cesium palladium iodide (Cs2PdI6) (#139)
functional: r2SCAN+rVV10
calculated density: 5.20 g/cm³

strontium zirconium tantalum oxide (Sr2ZrTaO6) (#12)
functional: r2SCAN meta-GGA
calculated density: 6.68 g/cm³

CePdIn4 (Cmcm)
functional: r2SCAN meta-GGA
calculated density: 8.21 g/cm³

Co7Pd (P-6m2)
functional: r2SCAN meta-GGA
calculated density: 9.54 g/cm³

zinc gold indium sulfide (Zn2AuInS4) (#121)
functional: r2SCAN meta-GGA
calculated density: 5.45 g/cm³

Ba3AgN (P63/mmc)
functional: r2SCAN+rVV10
remark: elastically unstable
calculated density: 5.30 g/cm³

Ba6Ca5 intermetallic (#71)
functional: r2SCAN meta-GGA
calculated density: 2.72 g/cm³

Sc4RuIn intermetallic (#15)
functional: r2SCAN meta-GGA
calculated density: 4.78 g/cm³

scandium vanadium cobalt boride (Sc2VCo5B2) (#127)
functional: r2SCAN meta-GGA
calculated density: 6.80 g/cm³

gallium molybdenum selenide (GaMo4Se8) (#216)
functional: r2SCAN meta-GGA
calculated density: 6.69 g/cm³

Ba3Ag (Cmcm)
functional: r2SCAN meta-GGA
calculated density: 4.18 g/cm³

molybdenum oxide (Mo4O11) (#26)
functional: r2SCAN+U
calculated density: 3.99 g/cm³

FeTiNbO6 (P42nm)
functional: r2SCAN+U
calculated density: 4.95 g/cm³

Pd6AuIn2 intermetallic (#12)
functional: r2SCAN meta-GGA
remark: elastically unstable
calculated density: 12.1 g/cm³

BiGaGeO5 (#15)
functional: r2SCAN meta-GGA
calculated density: 7.33 g/cm³

Sr4IrGa intermetallic (#15)
functional: r2SCAN meta-GGA
calculated density: 4.99 g/cm³

ZrSb(PO4)3 (#161)
functional: r2SCAN meta-GGA
calculated density: 3.38 g/cm³

Cu2GeF8 (#12)
functional: r2SCAN+rVV10
calculated density: 4.56 g/cm³

ZrIn5 intermetallic (#8)
functional: r2SCAN meta-GGA
remark: elastically unstable
calculated density: 7.62 g/cm³

cobalt gallium germanide (Co4Ga3Ge) (#146)
functional: r2SCAN meta-GGA
calculated density: 8.82 g/cm³

KTbP2O7·2H2O (#14)
functional: r2SCAN meta-GGA
calculated density: 3.30 g/cm³

Fe4NiPt5 intermetallic (#123)
functional: r2SCAN meta-GGA
calculated density: 15.2 g/cm³

W2MoSe4S2 (#156)
functional: r2SCAN+rVV10
calculated density: 7.64 g/cm³

La8MgAl2 (Immm)
functional: r2SCAN meta-GGA
calculated density: 5.57 g/cm³

lanthanum zirconium iridium germanide (La2ZrIr3Ge4) (#115)
functional: r2SCAN meta-GGA
calculated density: 10.3 g/cm³

NbNiRhIn intermetallic (#216)
functional: r2SCAN meta-GGA
remark: elastically unstable
calculated density: 9.89 g/cm³

Ti3S4 (C2/m)
functional: r2SCAN meta-GGA
calculated density: 3.75 g/cm³
expt.: density = 3.798 g/cm³ (monoclinic superstructure of NiAs type, powder, pycnometry)

In4SeS5 (#59)
functional: r2SCAN+rVV10
calculated density: 4.77 g/cm³

Sn2P2S6 (C2/m)
functional: r2SCAN+rVV10
calculated density: 3.21 g/cm³
expt.: Sn2P2S6 (monoclinic, second modification): density = 3.56 g/cm³

silver nickel fluoride (AgNiF3) (#167)
functional: r2SCAN+U
calculated density: 6.10 g/cm³

LaCrF6 (Fm-3m)
functional: r2SCAN+U
calculated density: 3.32 g/cm³

BaAu2Sb2 (P21/m)
functional: r2SCAN+rVV10
calculated density: 9.80 g/cm³